{"compound": "Hf3Zr3AuSb2", "space_group": "P-62m", "system": "(10-10) surface, 13.3 Å film", "method": "r2SCAN meta-GGA", "E_vac − E_F [eV]": 4.01}